## GaSb in I-4m2, tetragonal, (100) face, thickness t = 13.6 Å
HSE06 hybrid DFT results
calculated electronic band gap: 0.0 eV
expt.: bulk GaSb (sphalerite, F-43m): band gap 0.72 eV (at Γ)

## Hf2ZrNi in P4/mmm, tetragonal, (110) face, thickness t = 11.2 Å
HSE12 results
electronic density of states near the Fermi level (within about 0.2 eV): 0.627 states/eV per atom

## Ti2Pt2In, (100) film, about 7 Å thick (on the ordered crystal's own axes), with Cu for the outermost Pt
DFT (PBEsol) results
net spin moment: 0.1 μB/atom

## MgCdZn3Te5, (010)-cut slab, ~9 Å thick, indexed on the ordered crystal's axes, outermost Te replaced by O
HSE06 hybrid DFT results
calculated electronic band gap: 2.0 eV

## Cd3Se2Te in Imm2, orthorhombic, (010) face, thickness t = 13.2 Å
DFT (PBEsol) results
valence band maximum below the vacuum level: 5.4 eV

## Ce4Te3SeF4 in I4mm
DFT (PBEsol) results
electronic density of states near the Fermi level (within about 0.4 eV): 2.355 states/eV per atom
electron spin polarization in an energy window around EF: 88.11 %
max. atomic spin moment ms: 0.950 μ_B
mixing energy relative to CeTeF and CeSeF in the P4/nmm structure: 18.23 meV/atom

## Ba2Ga3Ge in P6/mmm, hexagonal
DFT (PBEsol) results
elastic tensor component C33: 75.73 GPa
elastic tensor component C44: 32.35 GPa
frequency of the highest optical mode at Γ in the computed cell: 224.8 1/cm
mixing energy relative to BaGa2 and BaGe2 in the P6/mmm structure: -53.48 meV/atom
polycrystalline Poisson's ratio ν (Hill average): 0.186
polycrystalline longitudinal sound velocity: 3.997 km/s

## Ti4AuIn3 in P4/mmm, tetragonal, (110) face, thickness t = 4.2 Å
HISS results
work function φ: 4.3 eV

## purple plague (AuAl2), substitutional Zr impurity at the Al site (Zr(Al)), on 1 of 32 sublattice sites
r²SCAN+SOC results
remark: doubtful
substitution energy: 0.5 eV

## Cs2TaI6 in Fm-3m
r2SCAN meta-GGA results
calculated electronic band gap: 0.0 eV

## Fe7Co2 in P-3m1, trigonal
DFT (PBEsol) results
net spin moment: 2.3 μB/atom

## YAgS2 in P-42_1m, tetragonal
r2SCAN meta-GGA results
electron effective mass m*: 0.48 m_e